formula & symmetry & case & functional & remark & result \\
\hline
an O vacancy with added N near the interface of amorphous HfO2 on amorphous SiO2 & - & 0.3 Å into the amorphous HfO2 from interface 1 & DFT (r2SCAN) & one site in one model; a lower structure may be missing; not checked against measurements & energy of reaction for passivation, atoms referenced to N$_2$ molecules, Fermi energy at midgap of a-HfO$_2$ (negative = exothermic) -1.36 eV; ΔE$_{pass}$ for NH$_3$ → passivated defect + 3/2 H$_2$, E$_F$ at midgap of a-HfO$_2$ (negative = exothermic) -0.37 eV \\
corundum (aluminum(III) oxide) & - & La$_\text{Al}$–Ga$_\text{Al}$ complex, charge +1, spin 1/2, about C1 symmetry, nucleus: Ga with 5 O at 1.82 to 2.12 Å, part of the defect, 2.36 Å from the atom with the most spin & r2SCAN on HSE06 geometries & the isotropic part lacks core polarization; in a test radical the isotropic part was over 25% off the all-electron value & ⁶⁹Ga isotropic hyperfine coupling -44.8 MHz; b(⁶⁹Ga) (axial hf term, A∥ = a + 2b) -1.28 MHz \\
Si(100)(2×1) with two F atoms per dimer (one on each Si) & - & etch step (*Si)2(*SiF)SiF → the surface without it + SiF2(g) (SiF2 leaving, with its neighbour's F; biaxially strained by -2%), cell area 1.14 nm² & r2SCAN+rVV10 & this method missed its lab check on desorption; for the first to leave a perfect terrace & ΔE for the reaction giving separated products 4.51 eV \\
ligand redistribution WO(CH$_3$)$_2$F$_2$(g) + Al(CH$_3$)$_3$(g) → WO(CH$_3$)$_3$F(g) + Al(CH$_3$)$_2$F(g) & - & - & ωB97X-D3(BJ) & - & entropy change at 298 K and 1 bar from the separated reactants to the singlet activated complex of step 2 of 2 -195.6 J/(mol K); ZPE correction to the TS enthalpy relative to the isolated reactants (singlet surface, step 2 of 2) 11.4 kJ mol⁻¹ \\
ZrSi2 & Cmcm & B migration by the interstitial mechanism, at rest B takes a site of Si and pushes that atom out, in the fastest direction, along [100] & RPBE + harmonic transition-state theory on rescaled r2SCAN geometries and vibrations & not checked against measurements; one saddle of the network is mostly a move of host atoms, with an assumed prefactor; an unconverged hop may be higher; most of the impurity would be trapped at vacancies, so a measured diffusivity would be lower & log₁₀ D (D in m²/s) at 100 °C -19.5; log₁₀ D (D in m²/s) at 400 °C -13.5; log₁₀ D (D in m²/s) at 800 °C -10.4; activation energy for diffusion from the Arrhenius slope at 400 °C 1.09 eV; log₁₀[D₀/(m² s⁻¹)] at 400 °C -5.3 \\
Zr(C2H5)CpCl2 adsorbed on Al-terminated D023-ZrAl3(110) & - & - & RPBE//rev-vdW-DF2 & the same calculation in rev-vdW-DF2 missed its lab check; a bond is so stretched that an adsorbate may be little more than its pieces & formation energy taking Zr(s), CH$_4$(g), HCl(g) and H$_2$(g) as the reference states 4.22 eV \\
carborundum & F$\bar{4}$3m & Ga dopant on the Si sublattice at the C-core Lomer dislocation (pure edge), Burgers vector 1/2⟨110⟩, line along ⟨110⟩, glide plane (001), core structure: 5/7 ring, one defect per 12.3 Å of line & DFT (r2SCAN) & not checked against measurements; the crystal between the cell's cores is strongly sheared & ε(0/-1) − E$_{VBM}$ in the bulk 0.17 eV \\
(100)-oriented germanium with a bare surface of tilted dimers in p(2×2) periodicity & - & etch step COF2(g) → COF (on 1 Ge) + F (on 1 Ge) (COF2 breaking its C-F bond), cell area 1.28 nm² & HSE06-D3(BJ)//r2SCAN+rVV10 & not checked against measurements; the adsorbed state is a chemically bound adduct; the path starts from an adduct & ΔE$_{ads}$ prior to reaction (< 0 when bound) -0.34 eV \\
HfF$_4$ ($\bar{1}$11) & - & reaction Hf(acac)4* → Hf vacancy + Hf(acac)4(g) at a top Hf atom (originally bonded to 6 F), 1.78 nm² supercell & RPBE//r2SCAN+rVV10 & not checked against measurements; a state may be metastable; crowded by its periodic images & etch product desorption energy -2.06 eV \\
monolayer HfS2 on a polar monolayer of CuInP2Se6 & - & √3×√3 on 1×1 cells, rotated by 30°, the polar layer strained to fit, the polar layer's dipole away from HfS2, which lies on its side without the Cu & r2SCAN+rVV10 & not checked against measurements & theoretical E$_{gap}$ 0.7 eV \\
a-InGaZnO (In:Ga:Zn = 2:1:3) & - & In atom (bonded to 6 O; 2.75 Å from the defect) at interstitial H (charge -1; as a hydroxyl; nearest metals Zn at 2.5 Å, In at 2.5 Å, Zn at 2.5 Å, Zn at 2.6 Å and In at 2.7 Å) & DFT (r2SCAN) & not checked against measurements; a learned potential made the glass; it may ionize in a larger cell; metals trap two of the electrons, and in HSE06 such forms are almost never as stable as charge +1; without the cell's charged background, about 0.2 eV higher per unit of positive charge; with the core hole its sign may differ & initial-state In 1s core-level binding energy shift relative to the In average in the defect-free film 0.14 eV; change in the atom's initial-state In 1s binding energy on introducing the defect 0.00 eV \\
m-zirconium(IV) oxide & - & Hf$_\text{Zr}$–Ge$_\text{Zr}$ complex, charge -1, spin 1/2, about C1 symmetry, nucleus: O with 3 Zr at 2.10 to 2.21 Å, 2.46 Å from the atom with the most spin & r2SCAN on HSE06 geometries & this charge is never the stable one; in a test radical the isotropic part was over 25% off the all-electron value & isotropic ¹⁷O HFCC -37.7 MHz; anisotropic ¹⁷O hyperfine coupling constant b (A∥ = a + 2b) -8.05 MHz \\
the gas-phase insertion SiHCl3 + SiHCl → SiHCl2SiHCl2 & - & - & ωB97M-V//ωB97X-D3(BJ) & - & H(products) − H(reactants) at 298 K -170.8 kJ mol⁻¹; molar Gibbs energy change on reaction at 100 °C and a pressure of 1 bar -108.7 kJ mol⁻¹; molar Gibbs energy change on reaction at 200 °C and a pressure of 1 bar -91.2 kJ mol⁻¹; molar Gibbs energy change on reaction at 300 °C and a pressure of 1 bar -73.7 kJ mol⁻¹; molar Gibbs energy change on reaction at 400 °C and a pressure of 1 bar -56.3 kJ mol⁻¹ \\
conversion of adsorbed N$_2$O to adsorbed NO plus adsorbed nitrogen on Ru(0001) covered beforehand by 1.3 hfac per nm² & - & 1.59 nm² cell, hfac: hexafluoroacetylacetonate & RPBE//rev-vdW-DF2 & the clean surface's cell may differ in width & difference in gas-referenced transition-state energy between the covered and clean surfaces (covered − clean) 0.12 eV \\
In(CH3)3/RuO$_2$(110) (clean surface) & - & intact molecule, surface coverage 0.85 nm^-2 & r2SCAN+rVV10 & the slab's magnetism is unchecked; the slab's magnetism is probably much exaggerated; at best metastable, as a reacted form is lower in r2SCAN+rVV10 & net charge of the adsorbed species by Bader partitioning 0.27 e; Φ(with adsorbate) − Φ(without adsorbate) -1.01 eV; magnitude of the net Hirshfeld spin moment on the adsorbate 0.00 μ_B \\
AlIr & Pm$\bar{3}$m & Li diffusion via vacancies, occupying the Ir lattice site, associated with a missing Ir atom & DFT (r2SCAN) & - & Bader charge on Li at the saddle point 0.81 e; local magnetic moment on Li in the transition state 0 μ_B; relaxation volume at the saddle point 0.1 Å^3; minimum Li-Al distance at the transition state 2.29 angstrom; minimum Li-Ir distance at the transition state 2.78 angstrom \\
clean Co(0001) surface & - & W atom (bonded to 6 F, and to Co of the surface) of intact adsorbed WF6, θ = 1.19 nm⁻² & PBEsol ΔSCF on r2SCAN+rVV10 geometries & not checked against measurements; partly dissociated, with a bond stretched by over 18%; about the mean of a spin-split line; less sure for a transition metal in a compound & XPS chemical shift of W 4f7/2 vs. W bonded to 6 F in WF$_6$(g) (adsorbate-free surface work function added) -6.17 eV \\
a-InGaZnO (In:Ga:Zn = 1:3:2) & - & O atom (bonded to 2 Ga and 1 Zn; 3.21 Å from the defect) at interstitial H (charge -1; as H on metal; nearest metals Ga at 1.8 Å, Zn at 1.8 Å, Zn at 2.8 Å, In at 2.9 Å and Ga at 3.1 Å) & DFT (r2SCAN) & not checked against measurements; a learned potential made the glass; usually not the lowest form at this charge; without the cell's charged background, about 0.2 eV higher per unit of positive charge; with the core hole its sign may differ & initial-state O 1s core-level binding energy shift relative to the O average in the defect-free film 0.29 eV; change in the atom's initial-state O 1s binding energy on introducing the defect 0.01 eV \\
the reaction C2H5* → CH3* + CH2* on Al-terminated NiAl(100) & - & - & harmonic transition-state theory on optB88-vdW//rev-vdW-DF2 & the same calculation in rev-vdW-DF2 missed its lab check on barriers & base-10 logarithm of the forward reaction rate constant in s⁻¹ at 200 °C -4.5; base-10 logarithm of the forward reaction rate constant in s⁻¹ at 300 °C -1.4; base-10 logarithm of the forward reaction rate constant in s⁻¹ at 400 °C 0.7; log10 of the reverse rate constant in s⁻¹ at 300 °C, per site at unit coverages -8.3 \\
Zr diffusion along the coincidence interface of Rh(111) with Ti-terminated TiN(111) & - & matched at 16:13 surface cells, rotated by 13.9°, TiN strained by -0.4% and -0.4% & RPBE & the same calculation in r2SCAN missed its lab check; an idealized interface; metastable, as the host can rebuild around the defect & energy of the Zr–vacancy pair on the Rh lattice sites above the Zr ground-state configuration there 1.20 eV \\
polar Pca2₁ ZrO$_2$ with cation-site fractions of 6.25% Ba and 12.5% Ta & - & no applied stress, one quasirandom Zr$_{26}$Ta$_4$Ba$_2$O$_{64}$ supercell, single-domain homogeneous reversal by way of the T phase (P4_2/nmc) & HSE06 on r2SCAN+rVV10 geometries & not checked against measurements & polarisation switching barrier 24.8 meV per formula unit \\
HCHO* → CH$_2$* + O* on Rh(111) precovered with 6.0 Cl/nm² & - & supercell area of 1.01 nm² & rev-vdW-DF2 & this method missed its lab check on clean surfaces' barriers & activation energy from the adsorbed reactant 1.30 eV; reverse reaction barrier with respect to separately adsorbed products 1.15 eV; TS energy vs. gas-phase reactant 0.66 eV; difference in gas-referenced transition-state energy between the covered and clean surfaces (covered − clean) 0.69 eV \\
solid La(C5H4SiMe3)3 (C5H4SiMe3 has SMILES C[Si](C)(C)c1cc[cH-]c1) & - & crystalline molecular solid, Pbca phase, Z = 8 per primitive cell & rev-vdW-DF2 & - & ⟨La–C⟩ 2.829 angstrom; closest approach of carbon and hydrogen atoms in different molecules 2.70 angstrom; intermolecular d$_{min}$(H···H) 2.22 angstrom; intermolecular d$_{min}$(C···C) 3.46 angstrom \\
amorphous GaZnO_x (Ga/Zn = 2/1) & - & 96 O atoms, defect-free, melt-quenched sample 8 & LAK on r2SCAN geometries & such values missed their lab check; a learned potential made the glass & average absolute nuclear quadrupole coupling constant C_Q of ¹⁷O across all sites 4.51 MHz; magnitude of the ¹⁷O quadrupole coupling constant C_Q averaged over the 87 atoms with 3 metal nearest neighbors 4.70 MHz; magnitude of the ¹⁷O quadrupole coupling constant C_Q averaged over the 7 atoms with 4 metal nearest neighbors 2.39 MHz \\